Calculated properties

Within DFT-PBE, Mg2Pt2TlHgSi2 in P3m1 (1 + 1 superlattice) is found to have an enthalpy of formation of -0.3 eV per atom.

Within SevenNet-0 (machine-learned potential), Sc2GaAlO6 (scandium gallium aluminum oxide) in R3 is found to have a GH of 79.75 GPa, an isotropic Young's modulus in the Voigt–Reuss–Hill (VRH) scheme of 208.1 GPa, an elastic stiffness coefficient c11 of 321.4 GPa, an elastic stiffness coefficient c12 of 156.7 GPa, an elastic stiffness coefficient c13 of 106.7 GPa and an elastic stiffness coefficient c33 of 246.2 GPa.

Within HSE06@PBE, a two-dimensional structure of InGaSSe (two layers, turned 180°, Se over a hollow) is found to have a calculated E_gap of 1.9 eV.

Li2TaSbS6 in R3 (1 + 1 superlattice) was studied in DFT-PBEsol, where its calculated density equals 4.436 g/cc, its average distance from each atom to its closest neighbor equals 2.417 angstrom, its unit cell dimension a equals 6.280 angstrom, its c-axis lattice parameter equals 16.73 angstrom, its average bond length from Sb to its 6 closest atoms equals 2.555 angstrom and its average bond length from Ta to its 6 closest atoms equals 2.429 angstrom.

WMoSe2S2 in P-6m2 (4 + 4 superlattice) was studied in PBE+D3(BJ), where its calculated density equals 7.491 g/cc, its average distance from each atom to its closest neighbor equals 2.458 angstrom, its unit cell dimension a equals 3.213 angstrom, its c-axis lattice parameter equals 24.88 angstrom, its average bond length from Se to its 3 closest atoms equals 2.524 angstrom and its average bond length from S to its 3 closest atoms equals 2.412 angstrom.

Within DFT-PBEsol, PdPtSi2 in P21/m (1 + 1 superlattice) is found to have a volume per atom of 15 Å3/atom.

A two-dimensional structure of WS2 (tungsten sulfide) (two layers, turned 180°, S over W) was studied in DFT-HSE06, where its VBM depth below vacuum equals 5.9 eV.

Sc2TaNbO8 (scandium tantalum niobium oxide) in Cmmm (1 + 1 superlattice) was studied in DFT-PBE, where its mh* (harmonic average over directions) equals 2.218 m_e.

Within EAM (force field), the Co-Pt-Ni-Cu compound CoPtNi2Cu2 in P3m1 (2 + 2 superlattice) is found to have a volume per atom of 12 Å3/atom.

A two-dimensional structure of BiSbSTe2 was studied in RPBE+D3, where its calculated min. direct gap equals 1.153 eV.

Within DFT (LDA), ScN (scandium nitride) in Fm-3m is found to have a density of states within about 0.4 eV of the Fermi energy of 0.045 states/eV per atom.

Ta2ZrNbSi3Ge in Pm (2 + 2 superlattice) was studied in DFT-PBEsol, where its density of states within about 0.4 eV of the Fermi energy equals 0.507 states/eV per atom.

A two-dimensional structure of InGaS2 (indium gallium sulfide) was studied in HSE06@PBE (remark: doubtful), where its VBM depth below vacuum equals 6.7 eV.

Within DFT-PBE, ZnCdSe2 (zinc cadmium selenide) in P3m1 is found to have a calculated density of 5.230 g/cc, an average distance from each atom to its closest neighbor of 2.538 angstrom, a unit cell dimension a of 4.207 angstrom, a c-axis lattice parameter of 6.954 angstrom and an average bond length from Zn to its 4 closest atoms of 2.529 angstrom.

GeSi2 in I4_1/amd was studied in DFT-PBEsol, where its enthalpy of formation equals 0.0 eV per atom.

Within WC, Cd3ZnS2TeSe in Pm (1 + 1 superlattice) is found to have a volume per atom of 27 Å3/atom.

Within Stillinger-Weber (force field), Zn4TeSeS2 in Pm (2 + 2 superlattice) is found to have a bulk modulus B0 of 88 GPa.

Within LDA (VWN), a sheet of BiSbSe2Te is found to have a calculated min. direct gap of 1.113 eV.

A two-dimensional structure of GaS (gallium sulfide) (two layers, turned 180°, S over a hollow) was studied in LDA (VWN), where its calculated min. direct gap equals 2.071 eV.

Within DFT (LDA), PdNiGe2 in Pmn21 is found to have a volume per atom of 14 Å3/atom.

A two-dimensional structure of SnS2 (tin sulfide) (two layers, parallel, S over a deeper S) was studied in HSEsol, where its VBM depth below vacuum equals 7.3 eV.

Within DFT-PBE, AlGaNAs in P3m1 is found to have a calculated density of 4.646 g/cc, an average distance from each atom to its closest neighbor of 2.108 angstrom, a unit cell dimension a of 3.558 angstrom, a c-axis lattice parameter of 6.052 angstrom and an average bond length from Al to its 3 closest atoms of 2.096 angstrom.

A two-dimensional structure of GaSe (gallium selenide) was studied in PBE+D3(BJ), where its VBM depth below vacuum equals 5.9 eV.

A sheet of NbS2 (two layers, turned 180°, S over a hollow) was studied in r2SCAN+rVV10, where its density of states within about 0.2 eV of the Fermi energy equals 0.890 states/eV per atom and its interlayer binding energy of the bilayer equals 0.368 J m-2.